First-principles data

When K2TlTaTe4 in I-42m, No. 121 (temperature: 300, carriers: holes, doping: 19) is calculated with strained cells' stresses (r2SCAN+rVV10), the longitudinal modulus CL as entered in AMSET is 24 GPa.